WCaBa2O6 (space group I4/m, No. 87), (001) surface; r2SCAN+rVV10; surface energy σ: 1.27 J m-2
ZnCN2 (space group P42/mmc, No. 131), (101) surface; r2SCAN meta-GGA; surface energy σ: 0.36 J m-2